Simulation summary

PBE+D3(BJ) gives a neutral Te_Mo center in TiMoS₃Te (P3m1) (24-atom supercell, referenced to the pure elements) an E_form of 4.2 eV.

MACE-MPA-0 (machine-learned potential) gives ordered CdSe₀.₂₅S₀.₇₅ (P-43m) an average volume per atom of 27 A^3/atom.

r²SCAN predicts that a Cl_Se center (next to 2 Hg and 2 Zn) in Cd₂Hg₃ZnSe₆ (Cm) (Cl doping level: 16.7%) (remark: doubtful) has a c lattice constant of 7.144 Å.

PBE+D3(BJ) predicts that ordered SnS₁.₅Se₀.₅ (Pmc2₁) has a calculated direct gap E_g,dir of 0.848 eV.

HSE predicts that a free-standing 2D crystal of SnSb₂Te₄ (R-3m) (2-layer slab) has a calculated direct gap E_g,dir of 0.550 eV.

PBE+D3(BJ)-ATM gives a Te_As center in SrAuAs (Cmcm) (at a (10-10) biaxial strain of +3% (ordered structure's axes), site fraction 1/8) a calculated HOMO-LUMO energy gap ΔE_HL of 0.000 eV.

PBE+D3(BJ) gives a free-standing 2D crystal of 3R-niobium(IV) selenide (R3m) (2-layer slab) an average nearest-neighbor distance ⟨d_NN⟩ of 2.597 Å, a height difference Δz between the highest and lowest atoms of 9.622 Å and an average layer spacing d_avg of 6.247 Å.

GFN1-xTB (tight binding) gives ordered Sn₀.₂₅Ge₀.₃₇₅Si₀.₃₇₅ (R3m) a bulk modulus K of 68 GPa.